Task: estimate the DFT (PBEsol) result for KF [Fm-3m] (+1.5% uniaxial strain along [111]).
Answer: lattice constant a 5.319 Å, ρ<sub>calc</sub> 2.565 g/cc, avg. NN distance r<sub>NN</sub> 2.660 Å, shortest F–neighbor distance in the first coordination shell 2.660 Å, largest F–ligand distance in the first coordination shell 2.660 Å and mean transverse strain ε<sub>trans</sub> -0.480 %
Experimentally, unstrained KF (carobbiite, Fm-3m) has a density of 2.48 g/cm³. Experimentally, unstrained KF (rock-salt, Fm-3m) has a = 5.34 Å (powder X-ray diffraction).

Task: estimate the PET-MAD-S 1.6 (machine-learned potential) result for TiMoRu<sub>2</sub> [P4/mmm].
Answer: V/N 14.6 Å³/atom

Task: estimate the SevenNet-l3i5 (machine-learned potential) result for RuNiSi<sub>4</sub> [P4/mmm] (+3% biaxial strain in the (110) plane) (remark: doubtful: it relaxed to a cell whose proportions differ from the given one's by over 8%).
Answer: V/N 14.5 Å³/atom

Q: What does DFT (PBEsol) give for Ni4Si3Ge [Pm] (-2.4% biaxial strain in the (010) plane)?
A: The V/N is 11.9 Å³/atom.

Task: estimate the PET-OMAD-S (machine-learned potential) result for HfTiTaN3 [P-3m1].
Answer: C<sub>44</sub> 193.8 GPa, Voigt-Reuss-Hill Poisson ratio ν<sub>VRH</sub> 0.289, longitudinal sound velocity v<sub>l</sub> (polycrystalline) 6.188 km/s, aggregate shear-wave velocity V<sub>S</sub> 3.372 km/s and θ<sub>D</sub> from the mean sound velocity 513.1 K

Q: What does RPBE give for LiSrTiH<sub>6</sub> [F-43m] (-3% uniaxial strain along [111], other dimensions held)?
A: The net magnetic moment μ is 0.11 μ_B/atom.

Task: estimate the DFT (PBEsol) result for Ca<sub>2</sub>OsO<sub>4</sub> [Cmce].
Answer: calculated energy band gap 0.00 eV

Q: What does r2SCAN+rVV10 give for FeNi2Pt [Pmmm]?
A: The density of states N(E) averaged over approximately E<sub>F</sub> ± 0.2 eV is 0.718 states/eV per atom, the average electron speed at the Fermi level is 3.531 10⁵ m/s, the spin polarization near the Fermi level is -58.49 % and the largest local spin magnetic moment μ<sub>spin</sub> is 3.163 μB.